{"formula": "tetragonal TiSeF8", "sg": "I-4, tetragonal", "xc": "r²SCAN+rVV10", "enthalpy of formation [eV atom⁻¹]": -2.75}
{"formula": "tetragonal CsGe (cesium germanide)", "sg": "I41/acd, tetragonal", "xc": "HSEsol", "enthalpy of formation [eV atom⁻¹]": -0.23}
{"formula": "orthorhombic Al2Ge (aluminum germanide)", "sg": "Cmcm, orthorhombic", "xc": "r²SCAN", "enthalpy of formation [eV atom⁻¹]": 0.03}
{"formula": "monoclinic Mn-Fe compound Mn4Fe5", "sg": "P21/m, monoclinic", "xc": "r²SCAN", "enthalpy of formation [eV atom⁻¹]": 0.08}